Simulation summary

According to hybrid DFT (HSE06), Mg on Zr's site in monoclinic ZrO2 in P21/c (charge -1, spin 1/2, about C1 symmetry, nucleus: Zr with 7 O at 2.05 to 2.25 Å, 2.25 Å from the atom with the most spin) (remark: this charge is never the stable one; the isotropic part is numerically unsure by about 3 MHz; the isotropic part lacks core polarization) has an A(⁹¹Zr) principal value (smallest in magnitude) of 8.76 MHz, a zirconium-91 principal hyperfine coupling (intermediate in magnitude) of 9.40 MHz and a largest-magnitude principal value of the ⁹¹Zr hyperfine tensor of 10.8 MHz.